| compound | case | functional | remark | vertical defect level above the valence band edge of amorphous Si3N4, charge state 0 to -1 [eV] | reorganization energy in the final charge state, q = 0 → -1 [eV] | total mass-weighted displacement, 0/-1 [amu^½ Å] |
|---|---|---|---|---|---|---|
| extra H atom at an interstitial site near the amorphous Al2O3/amorphous Si3N4 interface | distance to interface 2 = 2.4 Å, in a-Si3N4, CN(N) = 1 at q = +1, CN(Si) = 1 at q = -1 | HSE06 | one site in one model; a metastable level; not converged with the cell's size; this method missed its lab check | 1.47 | 0.91 | 1.8 |